NaSrInCl6 (space group P-31c) | HSE06 | calculated direct band gap 4.95 eV | calculated band gap with SOC 4.94 eV
C14H14N6O (space group Cc) | r2SCAN+rVV10 | E above hull 360 meV per atom | cohesive energy per atom 4.83 eV atom⁻¹ | volumetric mass density 1.41 g cm⁻³
Y3IrSn3 (space group C2/m) | r²SCAN | calculated band gap with SOC 0.00 eV
Sr3CaBr8 (space group R-3m) | r2SCAN+rVV10 | electron effective mass mn* (density of states) 0.48 m_0 | electron effective density of states (Nc) at room temperature 8.4e+18 cm⁻³ | energy offset of the second conduction band from the first 0.20 eV | hole effective mass mh* 1.2 m_0 | density-of-states mass md* for holes 1.2 m_0 | effective density of states in the valence band at room temperature 3.4e+19 cm⁻³
Pd4Pt2Zn (space group C2/m) | r²SCAN | volume-specific absorption cross-section σ_abs/V of a small sphere in H₂O (400–700 nm) 14 μm²/μm³ | volume-specific absorption cross-section σ_abs/V of a small sphere in H₂O (700–1350 nm) 2.7 μm²/μm³
La3NbO4S3 (space group Pna21) | r²SCAN | me*[001] 14 m_0 | conduction-band effective mass along a 17 m_0 | electron m* (∥ b) 17 m_0
Ta5Nb5W2 (space group C2/m) | r²SCAN | interband ε2 at 3 eV 19 | interband ε2 at 5 eV 21
Rb3Ag2Cl5 (space group Immm) | r²SCAN | r2SCAN band gap without spin-orbit coupling 2.69 eV
TlY(SeO4)2 (space group P-3m1) | r²SCAN | EFG Vzz (Tl) -2.17 ×10²¹ V/m² | electric field gradient asymmetry η at the thallium nucleus 0.00 | EFG Vzz (Y) -1.34 ×10²¹ V/m² | electric field gradient asymmetry η at the yttrium nucleus 0.00 | EFG Vzz (Se) -7.33 ×10²¹ V/m² | electric field gradient asymmetry η at the selenium nucleus 0.00
SrBi (space group P6_3/mmc) | r2SCAN+rVV10 | single-crystal elastic constant C11 53.7 GPa | single-crystal elastic constant C12 29.2 GPa | single-crystal elastic constant C13 16.7 GPa | single-crystal elastic constant C33 69.8 GPa | single-crystal elastic constant C44 22.1 GPa
Mn3Al9Si (space group P63/mmc) | r²SCAN | Curie–Weiss temperature 561 K
BaLaRu2Ge2 (space group P4mm) | r²SCAN | Drude plasma energy ħΩ_p 2.33 eV | root-mean-square Fermi velocity 2.94 ×10⁵ m/s | ρ0 × λ 27.5 ×10⁻¹⁶ Ω m² | lowest Drude plasma frequency 2.30 eV | maximum plasma frequency 2.38 eV | product of resistivity and electron mean free path along the most favourable axis 24.9 ×10⁻¹⁶ Ω m²
Zr2Mo (space group Fd-3m) | r²SCAN | minimum Zr–Mo interatomic distance 2.73 Å
Hf3Ni2Ir (space group Cmmm) | r²SCAN | average Hf Bader charge 1.53 e | average Ni Bader charge -1.30 e | average Ir Bader charge -2.01 e
Ac2H2TeS (space group P-3m1) | r2SCAN+SOC | r2SCAN+SOC band gap 2.27 eV
YB3O6 (space group Pca2_1) | r²SCAN | volume 8.4 Å^3/atom